{"compound": "PrP3O9", "space_group": "C2221", "method": "HSE", "electronic dielectric constant": 2.57, "refractive index": 1.60, "refractive index anisotropy (Δn)": 0.052, "optical reflectivity at photon energies below Eg": 0.054, "electronic polarisability [Å³ per formula unit]": 14.6}
{"compound": "RbBiO2", "space_group": "C2/c", "system": "at a temperature of 300 K", "method": "r²SCAN", "intragrain lattice thermal conductivity along a for a grain size of 100 nm [W/mK]": 1.5, "lattice thermal conductivity κL of an individual 100 nm crystallite along the b axis [W/mK]": 0.64, "c-axis lattice thermal conductivity of a single 100 nm grain [W/mK]": 2.3}
{"compound": "CaV2O6", "space_group": "C2/m", "system": "holes", "method": "HSE06 + spin-orbit coupling", "thermoelectric power at 300 K and a carrier density of 1e+18 cm⁻³ [μV K⁻¹]": 761, "thermoelectric power at 300 K and a carrier density of 1e+19 cm⁻³ [μV K⁻¹]": 562, "thermoelectric power at 300 K and a carrier density of 1e+20 cm⁻³ [μV K⁻¹]": 364, "thermoelectric power at 300 K and a carrier density of 1e+21 cm⁻³ [μV K⁻¹]": 169}
{"compound": "ordered Ga0.5Al0.5N", "space_group": "P3m1", "method": "r²SCAN", "hole Fröhlich polaron binding energy [meV]": 140, "electron polaron binding energy (Fröhlich model) [meV]": 57}